Simulation summary

Q: What does hybrid DFT (HSE06) give for cubic ordered HgSe<sub>0.75</sub>S<sub>0.25</sub> (space group P-43m) (remark: doubtful: it includes the strain energy of another functional's geometry)?
A: The energy of mixing from HgS and HgSe in the F-43m structure is 5.695 meV/atom.